First-principles data

CuAmF<sub>6</sub> (space group Fm-3m) | r2SCAN meta-GGA | magnetic moment per atom: 0.50 μB per atom
LuCrO<sub>2</sub> (space group P2/c) | r2SCAN+U | magnetic moment per atom: 0.00 μB per atom
KHgBe<sub>2</sub>F<sub>8</sub> (space group C2/m) | r2SCAN meta-GGA | magnetic moment per atom: 0.00 μB per atom
Cs2RbAgF6 (space group Fm-3m) | r2SCAN meta-GGA | magnetic moment per atom: 0.00 μB per atom
NaMnFe2(PO4)3 (space group C2/c) | r2SCAN+U | magnetic moment per atom: 0.00 μB per atom
Ni<sub>5</sub>RuRh<sub>6</sub> (space group Cmmm) | r2SCAN meta-GGA | magnetic moment per atom: 0.67 μB per atom
La<sub>3</sub>Y<sub>2</sub> (space group P-3m1) | r2SCAN meta-GGA | magnetic moment per atom: 0.00 μB per atom
cesium hexachloroiridate (Cs₂IrCl₆) (space group Fm3̄m) | r2SCAN+rVV10 | magnetic moment per atom: 0.11 μB per atom
Ta<sub>2</sub>Cr<sub>3</sub>Ga (space group R-3m) | r2SCAN meta-GGA | magnetic moment per atom: 0.00 μB per atom
Na<sub>3</sub>BiNp<sub>2</sub>Se<sub>6</sub> (space group C2/m) | r2SCAN+rVV10 | magnetic moment per atom: 0.00 μB per atom
Li<sub>2</sub>CeFeH<sub>8</sub> (space group P2/m) | r2SCAN meta-GGA | magnetic moment per atom: 0.00 μB per atom
CoFe<sub>3</sub>V<sub>2</sub>(PO<sub>4</sub>)<sub>6</sub> (space group P1) | r2SCAN+U | magnetic moment per atom: 0.03 μB per atom
Fr2PdF5 (space group P4/mmm) | r2SCAN meta-GGA | magnetic moment per atom: 0.00 μB per atom
Mn<sub>3</sub>Pt<sub>12</sub>Au (space group P4/mmm) | r2SCAN meta-GGA | magnetic moment per atom: 0.00 μB per atom
Zn<sub>2</sub>NiWO<sub>6</sub> (space group P2<sub>1</sub>/c) | r2SCAN+U | magnetic moment per atom: 0.00 μB per atom
Na<sub>2</sub>FeO<sub>3</sub> (space group P-1) | r2SCAN+U | magnetic moment per atom: 0.00 μB per atom